PBEsol on HSE06 geometries gives interstitial H in zinc-blende SiGe (space group F-43m) (an ordered alloy, charge 0, spin 1/2, about C3v symmetry, nucleus: Ge with 4 Si at 2.38 to 2.41 Å and 1 H at 2.69 Å, 3.86 Å from the atom with the most spin, mean of 3 alike) (remark: this charge is never the stable one; probably depends on the cell's size; sensitive to the k-mesh; the isotropic part lacks core polarization) an isotropic ⁷³Ge hyperfine constant of -2.45 MHz and a ⁷³Ge dipolar hyperfine constant T (A∥ = a$_{iso}$ + 2T) of -0.81 MHz.